{"compound": "InZnPt", "space_group": "No. 216", "method": "PBEsol", "elastic constant C44 [GPa]": 18.16, "νH": 0.430, "longitudinal wave speed cL in a polycrystal [km/s]": 3.560, "aggregate shear-wave velocity VS [km/s]": 1.251, "ΘD (elastic) [K]": 157.7}
{"compound": "Zn₃Hg₂Se₄Te", "space_group": "No. 160", "method": "Stillinger-Weber (force field)", "elastic constant C44 [GPa]": 21.15, "νH": 0.325, "longitudinal wave speed cL in a polycrystal [km/s]": 3.820, "aggregate shear-wave velocity VS [km/s]": 1.944, "ΘD (elastic) [K]": 219.1}
{"compound": "InFe₇C₂", "space_group": "No. 225", "method": "r2SCAN", "elastic constant C44 [GPa]": 60.17, "highest spin moment of any atom [μ_B]": 3.246, "νH": 0.309, "longitudinal wave speed cL in a polycrystal [km/s]": 5.926, "aggregate shear-wave velocity VS [km/s]": 3.117, "ΘD (elastic) [K]": 458.6}
{"compound": "Pt8Pd", "space_group": "I4/mmm", "method": "EAM (force field)", "elastic constant C44 [GPa]": 78.82, "νH": 0.396, "longitudinal wave speed cL in a polycrystal [km/s]": 4.236, "aggregate shear-wave velocity VS [km/s]": 1.758, "ΘD (elastic) [K]": 240.2}
{"compound": "CoZr₂", "space_group": "No. 140", "method": "MACE-MPA-0 (machine-learned potential)", "elastic constant C44 [GPa]": 21.57, "νH": 0.408}
{"compound": "Pt₄Ni₅", "space_group": "No. 139", "method": "EAM (force field)", "elastic constant C44 [GPa]": 80.96, "Γ-point frequency of the computational cell's topmost phonon branch [1/cm]": 249.5, "νH": 0.374, "longitudinal wave speed cL in a polycrystal [km/s]": 4.179, "aggregate shear-wave velocity VS [km/s]": 1.877, "ΘD (elastic) [K]": 272.7}
{"compound": "Sr6Sn2O", "space_group": "P-3m1", "method": "PBEsol", "elastic constant C44 [GPa]": 10.21, "νH": 0.255, "longitudinal wave speed cL in a polycrystal [km/s]": 3.473, "aggregate shear-wave velocity VS [km/s]": 1.992, "ΘD (elastic) [K]": 210.0}
{"compound": "RbCdSbCl6", "space_group": "P312", "method": "PBEsol", "elastic constant C44 [GPa]": 6.20, "νH": 0.343, "longitudinal wave speed cL in a polycrystal [km/s]": 2.634, "aggregate shear-wave velocity VS [km/s]": 1.287, "ΘD (elastic) [K]": 135.1}
{"compound": "PdCuAsO", "space_group": "P4/nmm", "method": "MACE-MPA-0 (machine-learned potential)", "elastic constant C44 [GPa]": 4.64, "νH": 0.379, "longitudinal wave speed cL in a polycrystal [km/s]": 3.377, "aggregate shear-wave velocity VS [km/s]": 1.490, "ΘD (elastic) [K]": 194.2}
{"compound": "CsPo", "space_group": "No. 194", "method": "PBEsol+D3", "elastic constant C44 [GPa]": 5.52, "νH": 0.299, "longitudinal wave speed cL in a polycrystal [km/s]": 2.128, "aggregate shear-wave velocity VS [km/s]": 1.138, "ΘD (elastic) [K]": 101.1}
{"compound": "InPd₈", "space_group": "No. 139", "method": "SevenNet-0 (machine-learned potential)", "elastic constant C44 [GPa]": 53.74, "Γ-point frequency of the computational cell's topmost phonon branch [1/cm]": 162.6, "νH": 0.402, "longitudinal wave speed cL in a polycrystal [km/s]": 4.264, "aggregate shear-wave velocity VS [km/s]": 1.726, "ΘD (elastic) [K]": 230.9}
{"compound": "Cu₃Ir", "space_group": "No. 166", "method": "MACE-MPA-0 (machine-learned potential)", "elastic constant C44 [GPa]": 54.01, "νH": 0.332, "longitudinal wave speed cL in a polycrystal [km/s]": 4.570, "aggregate shear-wave velocity VS [km/s]": 2.295, "ΘD (elastic) [K]": 327.1}
{"compound": "ZnCaCl₄", "space_group": "No. 88", "method": "PBEsol", "elastic constant C44 [GPa]": 12.63, "Γ-point frequency of the computational cell's topmost phonon branch [1/cm]": 295.6, "νH": 0.334, "longitudinal wave speed cL in a polycrystal [km/s]": 4.565, "aggregate shear-wave velocity VS [km/s]": 2.278, "ΘD (elastic) [K]": 268.9}
{"compound": "Fe2Co3Pd", "space_group": "P3m1", "method": "EAM (force field)", "elastic constant C44 [GPa]": 46.24, "νH": 0.361}
{"compound": "Pb₂Pd₆Sc", "space_group": "No. 189", "method": "PET-OMAD-S (machine-learned potential)", "elastic constant C44 [GPa]": 25.63, "νH": 0.382, "longitudinal wave speed cL in a polycrystal [km/s]": 3.788, "aggregate shear-wave velocity VS [km/s]": 1.654, "ΘD (elastic) [K]": 215.5}
{"compound": "RhLiS₂", "space_group": "No. 164", "method": "HSE12s", "elastic constant C44 [GPa]": 30.62, "νH": 0.269, "longitudinal wave speed cL in a polycrystal [km/s]": 5.430, "aggregate shear-wave velocity VS [km/s]": 3.054, "ΘD (elastic) [K]": 405.7}
{"compound": "VPd", "space_group": "P4/nmm", "method": "PET-OMat-S (machine-learned potential)", "elastic constant C44 [GPa]": 48.24, "νH": 0.428}
{"compound": "Al₆Ni₃Pt", "space_group": "No. 156", "method": "EAM (force field)", "elastic constant C44 [GPa]": 16.26, "νH": 0.433, "longitudinal wave speed cL in a polycrystal [km/s]": 4.158, "aggregate shear-wave velocity VS [km/s]": 1.425, "ΘD (elastic) [K]": 192.2}
{"compound": "Sr3Pd4Bi2Sb2", "space_group": "P-3m1", "method": "SevenNet-l3i5 (machine-learned potential)", "elastic constant C44 [GPa]": 18.58, "νH": 0.361}
{"compound": "Ta4Ir5Zn", "space_group": "P4/mmm", "method": "PET-OMat-S (machine-learned potential)", "elastic constant C44 [GPa]": 102.0, "νH": 0.340, "longitudinal wave speed cL in a polycrystal [km/s]": 4.358, "aggregate shear-wave velocity VS [km/s]": 2.146, "ΘD (elastic) [K]": 286.0}
{"compound": "CaZrV2O8", "space_group": "I-4m2", "method": "BEEF-vdW", "elastic constant C44 [GPa]": 41.28, "νH": 0.324, "longitudinal wave speed cL in a polycrystal [km/s]": 7.103, "aggregate shear-wave velocity VS [km/s]": 3.627, "ΘD (elastic) [K]": 513.3}
{"compound": "Ni₂Co₂Fe", "space_group": "No. 160", "method": "MEAM (force field)", "elastic constant C44 [GPa]": 72.45, "νH": 0.325, "longitudinal wave speed cL in a polycrystal [km/s]": 6.078, "aggregate shear-wave velocity VS [km/s]": 3.097, "ΘD (elastic) [K]": 462.1}
{"compound": "SnRuSc₂", "space_group": "No. 123", "method": "MACE-MPA-0 (machine-learned potential)", "elastic constant C44 [GPa]": 42.11, "νH": 0.293, "longitudinal wave speed cL in a polycrystal [km/s]": 4.405, "aggregate shear-wave velocity VS [km/s]": 2.383, "ΘD (elastic) [K]": 292.9}
{"compound": "Al₂Ta₂Hf", "space_group": "No. 127", "method": "MACE-MPA-0 (machine-learned potential)", "elastic constant C44 [GPa]": 118.5, "νH": 0.304, "longitudinal wave speed cL in a polycrystal [km/s]": 5.065, "aggregate shear-wave velocity VS [km/s]": 2.689, "ΘD (elastic) [K]": 343.9}